compound  symmetry  case  functional  remark  result
wurtzite GaN  P63mc  B on Ga's site next to F on N's site  r2SCAN  -  E_b ((B_Ga-F_N)•• from B_Ga× + F_N••, isolated defects minus complex) 1.18 eV; E_b ((B_Ga-F_N)× from B_Ga× + F_N×, isolated defects minus complex) 1.08 eV
cubic TiRh3(110) surface  Pm-3m  terminated by half a layer of Rh, with TiRh beneath  r2SCAN  -  average surface stress (f_xx + f_yy)/2 (positive in tension) 1.6 N/m
theta-Al2O3  -  Al vacancy paired with a Ga atom occupying an Al lattice site  r2SCAN  Ga_Al–v_Al(-3) may not be converged  charge-state transition level (−2/−3) referenced to the VBM 1.60 eV
monoclinic Ba2Bi2O5  P2_1/c  Ni atom occupying a Bi lattice site, in the growth that favours it most  r2SCAN with HSE06 band edges  -  formation energy with the Fermi level at midgap 1.36 eV